Calculated properties

monoclinic CoPtGeSi (Pm), under biaxial strain of +1.5% in the (001) plane; DFT (PBE); maximum distance from Ge to its first-shell neighbors: 2.878 angstrom; strain component in the direction normal to (001): -1.446 %
Ge3Si3N8 (Pm), +1% uniaxial strain along [001]; DFT (PBEsol); maximum distance from Ge to its first-shell neighbors: 1.883 angstrom; average Poisson strain: -0.289 %
monoclinic SnSiGe2 (C2/m), under biaxial strain of +1% in the (001) plane; DFT (PBE); maximum distance from Ge to its first-shell neighbors: 2.694 angstrom; strain component in the direction normal to (001): -0.597 %
monoclinic Sn3GeSi2N8 (Pm), under biaxial strain of +1.5% in the (100) plane; DFT (r2SCAN); maximum distance from Ge to its first-shell neighbors: 1.891 angstrom; strain component in the direction normal to (100): -1.165 %
orthorhombic Co3Pd2Ge2Si3 (Cmmm); DFT (PBEsol); maximum distance from Ge to its first-shell neighbors: 2.624 angstrom
GeSi7 (Pmm2), at 3 GPa; DFT (PBEsol); maximum distance from Ge to its first-shell neighbors: 2.371 angstrom; relative volume change: -3.040 %
orthorhombic CGeSi4 (Imm2), +1.5% [100] uniaxial strain; DFT (PBEsol); maximum distance from Ge to its first-shell neighbors: 2.331 angstrom; average Poisson strain: -0.396 %
monoclinic TiGe2O6 (C2), under biaxial strain of -2% in the (010) plane; DFT (PBE); maximum distance from Ge to its first-shell neighbors: 1.773 angstrom; strain component in the direction normal to (010): 0.838 %
orthorhombic RhGe, +0.8% [100] uniaxial strain; DFT (r2SCAN); maximum distance from Ge to its first-shell neighbors: 2.866 angstrom; average Poisson strain: -0.359 %
SnGe (Imm2); DFT (r2SCAN); maximum distance from Ge to its first-shell neighbors: 2.655 angstrom
orthorhombic Ta2GeTe (Imm2), under biaxial strain of +3% in the (010) plane; DFT (PBEsol); maximum distance from Ge to its first-shell neighbors: 2.662 angstrom; strain component in the direction normal to (010): -2.832 %
GeSi5 (C2/m), -0.5% uniaxial strain along [001]; DFT (PBEsol); maximum distance from Ge to its first-shell neighbors: 2.444 angstrom; average Poisson strain: 0.080 %